According to PBEsol, orthorhombic In1 S1 Se1 Ta1 (Pmc2_1, No. 26) ((2,2) superlattice) has a mean Se–neighbor distance (3 nearest neighbors) of 2.569 Å.
According to LDA, monoclinic Li2 O3 Se1 (Cc, No. 9) has a mean Se–neighbor distance (3 nearest neighbors) of 1.727 Å.
According to PBEsol, orthorhombic S2 Se2 Sn1 Zr1 (Cmmm, No. 65) ((3,3) superlattice) has a mean Se–neighbor distance (3 nearest neighbors) of 2.660 Å.
At the r2SCAN+D3(BJ) level, Hf2S2TeSe (P2/m) (2 + 2 superlattice) shows a mean Se–neighbor distance (3 nearest neighbors) of 2.667 Å and a mean Te–neighbor distance (3 nearest neighbors) of 2.856 Å.
At the PBE+D3(BJ) level, monoclinic Al1 S2 Se2 V1 (Pm, No. 6) ((1,1) superlattice) shows a mean Se–neighbor distance (3 nearest neighbors) of 2.530 Å and a mean S–neighbor distance (3 nearest neighbors) of 2.338 Å.
According to r2SCAN, ZrWSn2Se8 (C2/m) has a mean Se–neighbor distance (3 nearest neighbors) of 2.692 Å.